Computed values

- B2 YAu in Pm-3m: r²SCAN+rVV10, from the Fermi surface directionally averaged Drude plasma energy 5.64 eV
- Ti2GeO6 in P-31m: B3LYP, of the electrons alone, at long wavelengths n_max − n_min 0.277, refractive index n 2.374
- Zr12Tl3Sn in Pmmm, (112) surface: DFT-r2SCAN surface energy 1.6 J/m2
- Rh5VMg2B2 in #127: DFT-PBEsol (remark: the magnetic order is undecided) largest site-resolved magnetic moment 0.38 μB, μ_0M_s 0.00 T, spin polarization ratio at the Fermi energy (absolute value) 0.00 %, energy by which FM order is favored over the best competing order -2 meV per magnetic atom